DFT results

r2SCAN predicts that a neutral In-on-Ru antisite (next to 4 In, 6 Ru and 4 Zr) in Zr2Ru3In (space group P4/mmm) (24-atom cell) has a mean outward shift of the defect site's first shell of neighbours of 0.050 Å and a largest shift of a host atom of 0.123 Å.
r2SCAN predicts that a neutral O vacancy defect (Vac$_{\mathrm{O}}$) (next to 2 Ni and 1 Te) in NiO$_4$Te (space group P$\bar{1}$) (supercell of 36 atoms) has a mean outward shift of the defect site's first shell of neighbours of 0.085 Å and a largest shift of a host atom of 0.271 Å.
r²SCAN+D3(BJ) gives a neutral Se vacancy defect (Va$_{\mathrm{Se}}$) (site 2 of 2) in Se$_2$V (space group P6$_3$/mmc) (supercell of 36 atoms) a mean outward shift of the defect site's first shell of neighbours of 0.394 Å and a largest shift of a host atom of 1.524 Å.
r2SCAN gives a neutral F vacancy defect (Vac$_{\mathrm{F}}$) (1-fold site) in F$_5$PdTl$_2$ (space group P4/mmm) (supercell of 32 atoms) a mean outward shift of the defect site's first shell of neighbours of -0.188 Å and a largest shift of a host atom of 0.339 Å.
r2SCAN gives a neutral Ca vacancy defect (Vac$_{\mathrm{Ca}}$) (8-fold site) in CCaO$_3$-IIIb (space group P$\bar{1}$) (supercell of 40 atoms) a mean outward shift of the defect site's first shell of neighbours of 0.122 Å and a largest shift of a host atom of 0.287 Å.
r2SCAN predicts that a neutral Pt vacancy defect (Vac$_{\mathrm{Pt}}$) (next to 4 Al and 4 Cu) in Al$_3$Cu$_3$Pt$_4$ (space group P3m1) (supercell of 30 atoms) has a mean outward shift of the defect site's first shell of neighbours of -0.081 Å and a largest shift of a host atom of 0.281 Å.
r2SCAN gives a neutral Pd vacancy defect (Vac$_{\mathrm{Pd}}$) (6-fold site) in Ag$_2$Ca$_3$Pd$_7$ (space group C2/m) (supercell of 36 atoms) a mean outward shift of the defect site's first shell of neighbours of -0.058 Å and a largest shift of a host atom of 0.064 Å.
r2SCAN gives a neutral Cd vacancy defect (Vac$_{\mathrm{Cd}}$) (next to 2 F and 4 O) in B$_3$Cd$_5$FO$_9$ (space group Cm) (supercell of 36 atoms) a mean outward shift of the defect site's first shell of neighbours of 0.233 Å and a largest shift of a host atom of 0.364 Å.
r2SCAN gives a neutral La vacancy defect (Vac$_{\mathrm{La}}$) in HfLaN$_3$Nb (space group P2$_1$/m) (supercell of 24 atoms) a mean outward shift of the defect site's first shell of neighbours of 0.083 Å and a largest shift of a host atom of 0.154 Å.
r2SCAN gives a neutral S vacancy defect (Vac$_{\mathrm{S}}$) (9-fold site) in Bi$_2$OS$_2$ (space group Cmc2$_1$) (supercell of 30 atoms) a mean outward shift of the defect site's first shell of neighbours of -0.026 Å and a largest shift of a host atom of 0.442 Å.
r2SCAN gives a neutral Mg antisite on the Sb site (Mg$_{\mathrm{Sb}}$) (4-fold site) in Ir$_4$MgSb$_3$Sr$_2$ (space group P$\bar{4}$m2) (supercell of 30 atoms) a mean outward shift of the defect site's first shell of neighbours of 0.044 Å and a largest shift of a host atom of 0.045 Å.
r2SCAN predicts that a neutral Zr-on-Pt antisite in ZrPtGa (space group P63/mmc) (36-atom cell) has a mean outward shift of the defect site's first shell of neighbours of 0.029 Å and a largest shift of a host atom of 0.372 Å.
PBEsol predicts that a neutral Fe vacancy defect (Vac$_{\mathrm{Fe}}$) (site 2 of 2) in Fe$_4$Pd$_3$Pt (space group Pmma) (supercell of 32 atoms) has a mean outward shift of the defect site's first shell of neighbours of -0.011 Å and a largest shift of a host atom of 0.133 Å.
r2SCAN predicts that a neutral Nb vacancy defect (Vac$_{\mathrm{Nb}}$) (site 4 of 5) in C$_2$N$_4$Nb$_5$W (space group P3m1) (supercell of 48 atoms) has a mean outward shift of the defect site's first shell of neighbours of 0.095 Å and a largest shift of a host atom of 0.179 Å.
r2SCAN predicts that a neutral Sr vacancy defect (Vac$_{\mathrm{Sr}}$) (5-fold site) in As$_4$In$_2$Sr$_3$ (space group C2/m) (supercell of 27 atoms) has a mean outward shift of the defect site's first shell of neighbours of 0.008 Å and a largest shift of a host atom of 0.119 Å.
r2SCAN predicts that the Pt_Pd^{×} defect in CaPt3PdB (space group #191) (36 atoms per supercell) has a mean outward shift of the defect site's first shell of neighbours of -0.015 Å and a largest shift of a host atom of 0.064 Å.
r2SCAN predicts that a neutral Cr vacancy (site 2 of 2) in Cr2NbMoN4 (space group P3m1) (32-atom cell) (remark: doubtful) has a mean outward shift of the defect site's first shell of neighbours of 0.070 Å and a largest shift of a host atom of 0.131 Å.
r2SCAN gives a neutral Ag vacancy defect (Vac$_{\mathrm{Ag}}$) in Ag$_2$AuSn (space group P4/mmm) (supercell of 32 atoms) a mean outward shift of the defect site's first shell of neighbours of -0.054 Å and a largest shift of a host atom of 0.099 Å.
PBEsol gives a neutral Ni vacancy defect (Vac$_{\mathrm{Ni}}$) (next to 8 Al, 5 Ni and 1 Ru) in Al$_6$Co$_2$Ni$_3$Ru (space group Pmm2) (supercell of 24 atoms) a mean outward shift of the defect site's first shell of neighbours of -0.014 Å and a largest shift of a host atom of 0.100 Å.
r2SCAN predicts that a neutral Al vacancy defect (Vac$_{\mathrm{Al}}$) in AlHfO$_6$Sr$_2$ (space group Fm$\bar{3}$m) (supercell of 40 atoms) has a mean outward shift of the defect site's first shell of neighbours of 0.075 Å and a largest shift of a host atom of 0.100 Å.
r²SCAN+D3(BJ) predicts that a neutral In vacancy defect (Vac$_{\mathrm{In}}$) (site 7 of 8) in In$_8$S$_2$Se$_5$Te (space group P3m1) (supercell of 48 atoms) has a mean outward shift of the defect site's first shell of neighbours of 0.018 Å and a largest shift of a host atom of 1.000 Å.
r2SCAN predicts that a neutral Fe vacancy defect (Vac$_{\mathrm{Fe}}$) in Fe$_2$Mg (space group Fd$\bar{3}$m) (supercell of 24 atoms) has a mean outward shift of the defect site's first shell of neighbours of -0.019 Å and a largest shift of a host atom of 0.049 Å.
r2SCAN predicts that a neutral Cu antisite on the Co site (Cu$_{\mathrm{Co}}$) in Co$_2$CuTe$_4$ (space group I4$_1$/amd) (supercell of 28 atoms) has a mean outward shift of the defect site's first shell of neighbours of 0.096 Å and a largest shift of a host atom of 0.106 Å.
r2SCAN predicts that a neutral C vacancy (site 1 of 3) in HfTi4C5 (space group R-3m) (40-atom cell) has a mean outward shift of the defect site's first shell of neighbours of 0.075 Å and a largest shift of a host atom of 0.095 Å.